First-principles data

[PBEsol] SmLaN2 (space group No. 123): near-Fermi-level density of states (DOS, window half-width ≈ 0.4 eV) = 2.044 states/eV per atom, spin polarisation near the Fermi level = 91.87 %, largest single-site spin moment (m_max) = 5.131 Bohr magnetons, ΔH_mix relative to SmN (Fm-3m) and LaN (Fm-3m) = 59.13 meV/atom
[r²SCAN-L] D022 Al3Ta, Ag-for-Ta substitution (AgTa), on 1 of 9 sublattice sites: near-Fermi-level density of states (DOS, window half-width ≈ 0.4 eV) = 0.224 states/eV per atom